Calculations on tetragonal BeY2Ca2N4 (P4/nmm) with diffusion Monte Carlo on cohesion (with LDA's fixed nodes, against r2SCAN) yield a correction by diffusion Monte Carlo to the cohesive energy of -0.06 eV per atom.
Calculations on TaOF3 (I4/m) with r2SCAN+rVV10 yield a density of 6.34 g/cm³, an energy above competing phases of 44 meV/atom and a cohesive energy of 6.17 eV/atom.
Calculations on orthorhombic PtSr2H5 (Cmmm) with r2SCAN meta-GGA yield a formation energy of -0.65 eV/atom.
Calculations on monoclinic MnBiTeO6 (C2) with r2SCAN+U yield a largest atomic moment of 3.35 μB, a magnetisation of 0.39 T and a lead of parallel spins over the best other order of 1 meV per magnetic atom.
Calculations on orthorhombic ScRb2Br3Cl2 (Fmm2) with DFT (PBE) yield a formation energy of -1.90 eV/atom.
With DFT (PBE), we obtain for orthorhombic Mg2YSi (Cmcm) a density of 3.09 g/cm³, an energy above competing phases of 160 meV/atom, a cohesive energy of 3.24 eV/atom and a states at Fermi level of 0.84 per eV per atom.
With r2SCAN+rVV10, we obtain for orthorhombic Ag5AsS4Br2 (Amm2) a volume of 22.6 Å³/atom.
With r2SCAN meta-GGA, we obtain for monoclinic CaBaLi2N2 (P2_1/m) a net magnetic moment of 0.00 μB/atom.
Calculations on hexagonal Hf5Si3B (P6_3/mcm) with r2SCAN meta-GGA yield a density of 10.91 g/cm³, a cohesive energy of 6.59 eV/atom and a states at Fermi level of 0.573 per eV per atom.
With r2SCAN meta-GGA, we obtain for SrCoH3 (Pm-3m) a volume of 10.1 Å³/atom.
With r2SCAN meta-GGA, we obtain for monoclinic VZn3SiN5 (P2_1) a density of 5.22 g/cm³, an energy above competing phases of 12 meV/atom and a cohesive energy of 4.50 eV/atom.
With r2SCAN+U, we obtain for tetragonal MoO5P (P4/n) a bulk modulus of 54 GPa.
Calculations on LuOCl (P4/nmm) with HSE06 hybrid DFT yield a computed band gap of 6.28 eV.
Calculations on monoclinic Ta7Mg2H11 (C2/m) with r2SCAN meta-GGA yield a density of 11.57 g/cm³, an energy above competing phases of 93 meV/atom, a cohesive energy of 4.37 eV/atom and a states at Fermi level of 0.23 per eV per atom.
With r2SCAN meta-GGA, we obtain for orthorhombic CrLiO2 (Cmc2_1) a formation energy of -2.40 eV/atom.
Calculations on triclinic TiICl2 (P-1) with r2SCAN+U yield a net magnetic moment of 0.00 μB/atom.